First-principles data

With HSE06, we obtain for F6 K2 Na1 Tl1 [Fm-3m, No. 225] a calculated minimum direct band gap of 5.70 eV, a calculated Eg (with SOC) of 5.68 eV and a calculated minimum direct band gap with spin-orbit coupling of 5.68 eV. With r2SCAN + SOC, we obtain for Al2 Mg1 O16 Si6 [P1, No. 1] an energy separation of the spin-split valence bands of 1 meV and a spin-splitting energy ΔE (CB) of 0.00 meV. With r2SCAN, we obtain for Cu3 Pd12 Zn1 [P4/mmm, No. 123] a cell volume per atom of 14 Å^3/atom. Calculations on Fe6 Ge1 Ti1 [P4/mmm, No. 123] with r2SCAN yield an E_form of -0.1 eV per atom. With r2SCAN, we obtain for WNi2Ir [I-4m2] a mean imaginary dielectric constant ε₂ due to interband transitions at wavelengths of 800 to 2500 nm of 37. Calculations on Au1 Ca1 Ga1 In1 [C2/m, No. 12] with r2SCAN (remark: metallic, and in good metals electrons carry most of the heat) yield a bulk/shear modulus ratio of 1.73, a longitudinal sound velocity vL of 3.86 km/s, a transverse elastic wave velocity vt of 2.21 km/s, a mean sound speed of 2.45 km/s, a T_Debye of 262 K and a theoretical minimum κL of 0.59 W/mK. Calculations on Mg1 Sn1 Y1 [Pnma, No. 62] with r2SCAN yield an E_form of -0.6 eV per atom. With r2SCAN, we obtain for Ag4 Ba3 Ge4 [Immm, No. 71] a Ba 5d PDOS at EF (states/eV/Ba atom) of 0.49, an Ag 4d PDOS at EF (states/eV/Ag atom) of 0.094, a Ge 4s PDOS at EF (states/eV/Ge atom) of 0.027 and a Ge 4p PDOS at EF (states/eV/Ge atom) of 0.76.